DFT results

Ga2SiTe (space group I-42d) was studied in PBEsol+D3, where its lowest optical phonon at the zone centre (negative if imaginary) equals 54.27 cm⁻¹.
Within PET-OMAD-S (machine-learned potential), Pb5Si3 (space group Cm) is found to have a lowest optical phonon at the zone centre (negative if imaginary) of 14.18 cm⁻¹.
Within LDA, orthorhombic Ge2SSeTe2 (space group Imm2) is found to have a lowest optical phonon at the zone centre (negative if imaginary) of 44.34 cm⁻¹.
Within SevenNet-l3i5 (machine-learned potential), hexagonal ScHfN (space group P-6m2) is found to have a lowest optical phonon at the zone centre (negative if imaginary) of 35.85 cm⁻¹.
cubic TiNbMoCu (space group F-43m) was studied in HSE06, where its lowest optical phonon at the zone centre (negative if imaginary) equals 176.9 cm⁻¹.
Within PBEsol, Ba2SrH3O3Br3 (space group R3) (+1% uniaxial strain along [11-20]) is found to have a lowest optical phonon at the zone centre (negative if imaginary) of 38.48 cm⁻¹, a mean electronic relative permittivity of 3.338 and a long-wavelength refractive index (mean over directions) of 1.827.
NiCo2Al3 (space group P4/mmm) was studied in r²SCAN, where its lowest optical phonon at the zone centre (negative if imaginary) equals 167.5 cm⁻¹.
rhombohedral InAlSb2 (space group R3m) was studied in SevenNet-l3i5 (machine-learned potential), where its lowest optical phonon at the zone centre (negative if imaginary) equals 25.11 cm⁻¹.